{"formula": "Bi2PSbY4", "sg": "P2/m", "xc": "DFT-PBEsol", "density of states within about 0.4 eV of the Fermi level [states/eV per atom]": 0.218, "highest zone-centre vibration of the computed cell [cm⁻¹]": 233.7}
{"formula": "Pt5ScSi", "sg": "P4/mmm", "xc": "PET-MAD-S 1.6 (machine-learned potential)", "remark": "without LO-TO splitting", "highest zone-center phonon [cm⁻¹]": 362}
{"formula": "scandium monosilicate", "sg": "Cmc2_1", "xc": "rigid-ion Morse (force field)", "remark": "without LO-TO splitting", "highest zone-center phonon [cm⁻¹]": 941}
{"formula": "Al3Rh2Ti", "sg": "P4/mmm", "case": "(001) plane strained biaxially by -0.75%", "xc": "MS-PBEl", "volume [Å³ per atom]": 14.3}
{"formula": "Br5CaClRe", "sg": "P1", "xc": "rVV10", "remark": "not the ground state; without LO-TO splitting", "highest zone-center phonon [cm⁻¹]": 275}
{"formula": "F6PbW", "sg": "Fm-3m", "xc": "DFT-r2SCAN", "remark": "doubtful: the average over energy may be far from the value at the Fermi level itself, and can even change the other way", "density of states within about 0.2 eV of the Fermi level [states/eV per atom]": 1.981}
{"formula": "AlB2-type niobium diboride", "sg": "P6/mmm", "xc": "DFT-PBEsol", "density of states within about 0.2 eV of the Fermi level [states/eV per atom]": 0.341, "mean Fermi velocity [10⁵ m/s]": 8.244}
{"formula": "Br3ClH3I2Li3", "sg": "Cm", "case": "(001) plane strained biaxially by +1%", "xc": "DD-r²SCANH+SOC", "theoretical smallest direct gap [eV]": 6.844}